Simulation summary

Calculations on a copper-on-gold substitution in NiAu₂In (P4/mmm, tetragonal) (1 in 16) with r²SCAN+rVV10 yield a N(E) within ~0.4 eV of EF of 0.444 states/eV per atom.